First-principles data

SnSiGe2 (010) [Pmc21], H-terminated 7.1 Å slab
functional: PET-MAD-S 1.6 (machine-learned potential)
surface energy referenced to the bulk and molecular H2: 0.461 J m-2

SiSn (001) [Fmmm], H-terminated 21.9 Å slab
functional: TM
remark: doubtful: it includes the strain energy of another functional's geometry
surface energy referenced to the bulk and molecular H2: 0.804 J m-2

SiGe [Cm], (010) surface, 3.9 Å film, hydrogen-capped
functional: DFT-PBEsol
surface energy referenced to the bulk and molecular H2: 0.252 J m-2

SnGe2 (001) [I41/amd], H-terminated 4.5 Å slab
functional: PET-MAD-S 1.6 (machine-learned potential)
surface energy referenced to the bulk and molecular H2: 0.605 J m-2

SnGe3 (100) [P2/m], H-terminated 6.8 Å slab
functional: DFT-r2SCAN
remark: doubtful: a label or description may not fit the structure that was computed
surface energy referenced to the bulk and molecular H2: 0.288 J m-2

Ge5Si (100) [P21], H-terminated 11.8 Å slab
functional: BLYP
remark: doubtful: it includes the strain energy of another functional's geometry
surface energy referenced to the bulk and molecular H2: 0.184 J m-2

SnGe4 [I41/a], (110) surface, 9.8 Å film, hydrogen-capped
functional: DFT-PBEsol
surface energy referenced to the bulk and molecular H2: 0.465 J m-2

GeSi3 (001) [Pmmn], H-terminated 21.9 Å slab
functional: DFT-HSE06
remark: doubtful: the cell's symmetry or starting geometry may have kept it from a lower structure
surface energy referenced to the bulk and molecular H2: 0.578 J m-2

Sn3Ge2Si (010) [Cm], H-terminated 6.4 Å slab
functional: DFT-r2SCAN
surface energy referenced to the bulk and molecular H2: 0.385 J m-2

Ge2Si [P21], (001) surface, 11.7 Å film, hydrogen-capped
functional: TPSS
remark: doubtful: it includes the strain energy of another functional's geometry
surface energy referenced to the bulk and molecular H2: 0.462 J m-2

Ge (germanium) [P43212], (100) slab, H-terminated 5.9 Å slab
functional: DFT-r2SCAN
surface energy referenced to the bulk and molecular H2: 0.360 J m-2

Si [P21/m], (100) surface, 14.2 Å film, hydrogen-capped
functional: PET-OMAD-S (machine-learned potential)
surface energy referenced to the bulk and molecular H2: 0.058 J m-2

GeSi5 (010) [P2/c], H-terminated 10.9 Å slab
functional: r2SCAN+rVV10
remark: doubtful: the cell's symmetry or starting geometry may have kept it from a lower structure
surface energy referenced to the bulk and molecular H2: 0.684 J m-2

SnGe4Si (010) [Cm], H-terminated 4.1 Å slab
functional: DFT-r2SCAN
surface energy referenced to the bulk and molecular H2: 0.292 J m-2

Ge3Si2C (100) [I-4m2], H-terminated 3.7 Å slab
functional: DFT-PBEsol
surface energy referenced to the bulk and molecular H2: -0.095 J m-2

SnGe5 (100) [Cmc21], H-terminated 12.3 Å slab
functional: MACE-MPA-0 (machine-learned potential)
surface energy referenced to the bulk and molecular H2: 0.369 J m-2